DFT results

Within optB86b-vdW on r2SCAN geometries, Hf diffusion via vacancies in Ti3SiC2 [P63/mmc, No. 194] (substitutional on the Si site, paired with V_Si) (remark: not checked against measurements; activation energies built on it missed their lab check) is found to have an Em in the (001) plane of 0.97 eV and a highest saddle-point energy for solute jumps, relative to the most stable solute–vacancy pair of 0.97 eV. Ni diffusion via vacancies in Mo3Si [Pm-3n, No. 223] (substitutional on the Mo site, paired with V_Mo) was studied in PBEsol on r2SCAN geometries (remark: not checked against measurements; an upper bound; activation energies built on it missed their lab check), where its activation energy for migration in three dimensions equals 2.07 eV and its highest saddle-point energy for solute jumps, relative to the most stable solute–vacancy pair equals 1.01 eV. In diffusion via vacancies in OsAl [Pm-3m, No. 221] (substitutional on the Os site, paired with V_Os) was studied in DFT (r2SCAN) (remark: not checked against measurements; an upper bound; activation energies built on it missed their lab check), where its activation energy for migration in three dimensions equals 3.08 eV and its highest saddle-point energy for solute jumps, relative to the most stable solute–vacancy pair equals 2.18 eV. Within RPBE, diffusion of the pair of substitutional Co and a vacancy on Si sites in bulk C54 TiSi2 (remark: not checked against measurements) is found to have an E_mig of 0.75 eV. Rh(i) diffusion in TiC [Fm-3m, No. 225] was studied in PBEsol on r2SCAN geometries (remark: not checked against measurements), where its activation energy for migration in three dimensions equals 1.82 eV, its solution energy at the highest saddle point, relative to bulk Rh equals 8.60 eV, its E_int − E_min, with E_int for the true interstitial and E_min for the lowest-energy form, on a host site equals 1.83 eV and its direct interstitial hopping barrier (no intermediate substitutional configuration) equals 0.41 eV. diffusion of the pair of substitutional O and a vacancy on N sites along the Σ5 (310)[001] symmetric tilt grain boundary in rock-salt TiN was studied in RPBE (remark: not checked against measurements), where its migration activation energy Ea,m parallel to [001] equals 2.89 eV, its migration activation energy Ea,m parallel to [1-30] equals 2.44 eV, its lowest-direction migration energy relative to bulk equals -0.57 eV and its migration barrier in the easiest direction minus the bulk's, plus the segregation energy equals -1.47 eV. Within optB86b-vdW on r2SCAN geometries, Cd(i) diffusion in WSi2 [I4/mmm, No. 139] (remark: not checked against measurements; a lower, disordered structure isn't counted) is found to have an Em in the (001) plane of 1.06 eV and an upper limit on the migration energy for diffusion in all three dimensions of 3.25 eV. In(i) diffusion in HfC [Fm-3m, No. 225] was studied in PBEsol on r2SCAN geometries (remark: not checked against measurements), where its activation energy for migration in three dimensions equals 3.57 eV, its solution energy at the highest saddle point, relative to bulk In equals 13.01 eV, its E_int − E_min, with E_int for the true interstitial and E_min for the lowest-energy form, on a host site equals 2.11 eV and its direct interstitial hopping barrier (no intermediate substitutional configuration) equals 1.46 eV. Within DFT (r2SCAN), diffusion of the interstitial N along the coincidence interface of Al3Sc(111) with N-terminated WC-type TaN(0001) (near-coincidence 1:4 cell, rotated through 0°, TaN layer under -1.6% and -1.6% in-plane strain) (remark: this method missed its lab check; an idealized interface) is found to have a migration activation energy Ea,m parallel to [10-1] of 0.56 eV, a migration activation energy Ea,m parallel to [-12-1] of 0.56 eV, a lowest-direction migration energy relative to bulk of -0.50 eV and a migration barrier in the easiest direction minus the bulk's, plus the segregation energy of -0.84 eV. C(i) diffusion in cubic BAs [F-43m, No. 216] (path: the lowest for long-range travel, charge 0) was studied in DFT (r2SCAN) (remark: a change of spin could lower the barrier; not checked against measurements), where its E_mig equals 1.05 eV, its pressure derivative of the migration barrier, dE_m/dP equals 0.4 Å3, its lowest slope of migration energy vs. tensile biaxial strain in the (001) plane among hop orientations equals -53 meV/%, its dE_m/dε for in-plane biaxial strain, (001) plane (ε > 0 in tension, max. over orientations) equals 87 meV/%, its min. dE_m/dε over orientations (uniaxial stress ∥ [110], tensile ε > 0) equals -99 meV/% and its largest (most positive) strain coefficient of the migration energy among orientations, under uniaxial tension along [110] equals 64 meV/%. Nb diffusion via vacancies in RhAl [Pm-3m, No. 221] (substitutional on the Rh site, paired with V_Rh) was studied in DFT (r2SCAN) (remark: not checked against measurements; an upper bound; activation energies built on it missed their lab check), where its activation energy for migration in three dimensions equals 3.67 eV and its highest saddle-point energy for solute jumps, relative to the most stable solute–vacancy pair equals 2.56 eV. Within optB86b-vdW on r2SCAN geometries, Fe diffusion via vacancies in ZrB2 [P6/mmm, No. 191] (substitutional on the Zr site, paired with V_Zr) (remark: not checked against measurements; activation energies built on it missed their lab check) is found to have an Em in the (001) plane of 4.63 eV, an upper limit on the migration energy for diffusion in all three dimensions of 6.72 eV and a highest saddle-point energy for solute jumps, relative to the most stable solute–vacancy pair of 2.08 eV.